{"formula": "CaMg3Cu3", "sg": "P63/m", "case": "(0001) facet, thickness t = 8.4 Å", "xc": "SevenNet-0 (machine-learned potential)", "specific surface energy [J/m²]": 0.57}
{"formula": "HfSnPt2Se8", "sg": "P2/m", "case": "iron at the platinum position (Fe_Pt) (site 2 of 2), site fraction 1/4", "xc": "r²SCAN+rVV10", "substitution energy E_sub [eV]": 0.61}
{"formula": "K5AuO2Te", "sg": "P4/mmm", "case": "neutral K vacancy (10-fold site), 36-atom cell", "xc": "HSE06", "calculated widest band gap in the vicinity of the Fermi level [eV]": 2.390, "calculated ε(lowest unoccupied) − ε(highest occupied) [eV]": 0.000, "net spin magnetic moment per cell [μ_B]": 1, "maximum local spin moment [μ_B]": 0.122}
{"formula": "bcc Fe", "sg": "Im-3m", "xc": "TASK", "N(E) within ~0.4 eV of E_F [states/eV per atom]": 0.733, "electron spin polarization in an energy window around E_F [%]": -68.84, "maximum local spin moment [μ_B]": 2.829, "experiment": "ordered moment = 2.175 μB (α, for Fe, 300 K, spin moment)"}
{"formula": "Pb7Se3Te4", "sg": "Cm", "case": "neutral H interstitial, 42-atom cell, from the pure elements", "xc": "LDA", "remark": "doubtful: it includes the strain energy of another functional's geometry", "E_f [eV]": 1.09}
{"formula": "Zr3TiSe4", "sg": "Fdd2", "xc": "r2SCAN", "mean interatomic distance between zirconium and its 8 nearest neighbouring atoms [Å]": 2.910}
{"formula": "SrScAs", "sg": "P4/nmm", "case": "(100) facet, thickness t = 6.4 Å", "xc": "MS-B86bl", "calculated bandgap [eV]": 0.00}
{"formula": "Y2PdGa", "sg": "Fm-3m", "case": "hafnium at the yttrium position (Hf_Y), site fraction 1/16", "xc": "r²SCAN+SOC", "substitution energy E_sub [eV]": 0.46}
{"formula": "Ti3Pd3SiGe2", "sg": "P-62m", "xc": "PET-MAD-S 1.6 (machine-learned potential)", "formation energy [eV per atom]": -0.76}
{"formula": "LiB6C", "sg": "Amm2", "xc": "PBEsol", "Hill shear modulus [GPa]": 184.7, "Young's modulus E in the Hill approximation [GPa]": 424.5, "ν_VRH": 0.149, "longitudinal wave speed c_L in a polycrystal [km s⁻¹]": 13.80, "speed of sound (shear waves, polycrystal) [km s⁻¹]": 8.860, "Debye temperature derived from elastic moduli [K]": 1487}
{"formula": "Mg2HgZn2Te5", "sg": "Imm2", "case": "(100) facet, thickness t = 6.7 Å", "xc": "HSE06", "electron affinity (EA) [eV]": 3.29}
{"formula": "half-Heusler TiNiGe", "xc": "MACE-MPA-0 (machine-learned potential)", "remark": "without LO-TO splitting", "top zone-centre optical mode [cm-1]": 230}
{"formula": "TaMo3C2N2", "sg": "P-6m2", "xc": "r2SCAN", "N(E) within ~0.4 eV of E_F [states/eV per atom]": 0.248}
{"formula": "FeCoMn4", "sg": "P21/m", "xc": "PET-OMat-S (machine-learned potential)", "formation energy [eV per atom]": 0.01}
{"formula": "SrSc4Ni5", "sg": "P4/mmm", "case": "(110) facet, thickness t = 9.0 Å", "xc": "WC", "N(E) within ~0.2 eV of E_F [states/eV per atom]": 0.682}
{"formula": "Mn₃AgN", "sg": "P-4m2", "case": "neutral N antisite on the Ag site, 30-atom host supercell, chemical potentials taken from the elemental phases", "xc": "HSE06", "remark": "doubtful: it includes the strain energy of another functional's geometry", "E_f [eV]": 1.34}